Simulation summary

formula & space group & case & functional & remark & smallest-magnitude principal value of the ²⁷Al hyperfine tensor [MHz] & aluminum-27 A-tensor principal value ranked second by magnitude [MHz] & largest-magnitude principal component of A(²⁷Al) [MHz] \\
\hline
corundum (Al$_{2}$O$_{3}$) & - & Co interstitial, charge +1, spin 1, about S6 symmetry, nucleus: Al with 6 O at 1.83 to 2.03 Å, 2.81 Å from the atom with the most spin, mean of 6 alike & HSE06 & the isotropic part lacks core polarization & 1.00 & -1.53 & -1.56 \\
wurtzite AlN & P63mc & Ge on Al's site next to Si on Al's site, charge +1, spin 1/2, about Cs symmetry, nucleus: Al with 4 N at 1.88 to 1.90 Å, 6.21 Å from the atom with the most spin, mean of 2 alike & HSE06 & this charge is never the stable one; rough, as it's sensitive to the k-mesh; the isotropic part lacks core polarization & 9.02 & 9.29 & 9.70 \\